According to HSE06 on r2SCAN geometries, an H atom (neighbours Ga at 1.86 Å (which has 4 O), In at 1.96 Å (5 O), In at 2.20 Å (5 O); nearest O at 2.46 and 2.52 Å) at an O vacancy holding two H (charge +2; as one H on metal and a hydroxyl; the missing O was bonded to 3 In and 1 Ga; nearest metals Ga at 2.0 Å, In at 2.1 Å, In at 2.2 Å, In at 2.4 Å and In at 3.6 Å) in amorphous In-Ga oxide (In:Ga = 3:1) (remark: such values missed their lab check, which had only other elements; a learned potential made the glass) has a ²H quadrupolar coupling constant (C_Q) of -0.027 MHz and an EFG tensor asymmetry of 0.76.
At the ωB97X-D3(BJ) level, the product complex of the gas-phase ligand exchange WH3Cl3 + SiH4 → WH4Cl2 + SiH3Cl (singlet) shows an entropy change from the isolated reactants at 298 K and 1 bar of -128.4 J/(mol K) and a sum of Hirshfeld atomic charges Σq over the fragment from reactant 1 of -0.12 e.